{"formula": "Mg2GaPN4", "sg": "Pmn21", "case": "Ga vacancy", "xc": "r2SCAN with HSE06 band edges", "FWHM at room temperature of the luminescence from electron capture by a centre of charge -2 [eV]": 0.64}
{"formula": "Bi6ZrO12", "sg": "R-3", "case": "(01-12) surface, ending in Bi over 2 O", "xc": "DFT-r2SCAN", "vertical relaxation of surface bismuth (negative towards the centre of the slab) [angstrom]": -0.19}
{"formula": "tetragonal BeCd4Se5", "sg": "I-4", "case": "Se_{i}", "xc": "r2SCAN+rVV10 with HSE06 band edges", "(2+/1+) CTL above the VBM [eV]": 0.20, "(2+/1+) CTL below the CBM [eV]": 1.78, "(1+/0) CTL above the VBM [eV]": 0.47, "donor ionization energy (1+/0) [eV]": 1.50}
{"formula": "monoclinic Ag3P11", "sg": "Cm", "case": "(11-1) face, a half-occupied layer of Ag termination above P", "xc": "DFT-r2SCAN", "vacuum work function [eV]": 4.87}
{"formula": "double perovskite DyNbO6Sr2", "case": "neutral Vac_{Dy}, Dy-rich", "xc": "DFT-r2SCAN", "unrelaxed E_form [eV]": 15.61, "change in total magnetization ΔM (4f moments not counted) [μB]": 1}
{"formula": "chalcopyrite CdP2Sn", "sg": "I-42d", "case": "(110) face, CdP2Sn termination above CdP2Sn, from the bulk band edges", "xc": "r2SCAN+rVV10", "ionization potential [eV]": 5.36}
{"formula": "cubic BaO4Sr3", "sg": "Pm-3m", "case": "(210) face, Sr2O2 termination above BaSrO2 and, on the other side, BaSrO2 termination above Sr2O2", "xc": "DFT-r2SCAN", "avg. surface energy γs [J/m²]": 0.78, "depth of empty surface states below the conduction band minimum [eV]": 0.56, "mean tensile surface stress τ (in-plane average) [N/m]": 0.8}
{"formula": "monoclinic Ba3S7Sb2", "sg": "C2/c", "case": "F_{S}, 8f site at (0.25, 0.1, 0.63), most favorable growth conditions for the defect", "xc": "r2SCAN+rVV10 with HSE06 band edges", "remark": "further charges may be stable", "energy of formation for net charge +1 with the electron chemical potential at the VBM [eV]": 0.01, "energy of formation for net charge -1 with the electron chemical potential at the VBM [eV]": 2.50}
{"formula": "triclinic B4O12Sc3Y", "sg": "P-1", "case": "(010) face, 2 O termination above YScB2O2, from the bulk band edges", "xc": "DFT-r2SCAN", "EA [eV]": 2.39}
{"formula": "MgO", "case": "B migration by the interstitial mechanism, rock-salt, charge -1, unpaired electrons: 2", "xc": "DFT-r2SCAN", "remark": "this method missed its lab check", "Em (3D) [eV]": 3.04}
{"formula": "orthorhombic AlN2Sc", "sg": "Pmc2_1", "case": "neutral Vac_{Al}, Al-rich", "xc": "DFT-r2SCAN", "formation enthalpy [eV]": 8.18}
{"formula": "orthorhombic Ir2Ni", "sg": "Immm", "case": "(110) face, Ir2Ni termination above Ir2Ni", "xc": "DFT-r2SCAN", "half the trace of the surface stress tensor (tensile positive) [N/m]": 4.3}